Calculated properties

At the PBEsol level, the (110) surface of CoPtSi in F-43m (film 7.7 angstroms in thickness) shows a γ_surf of 2.2 J/m².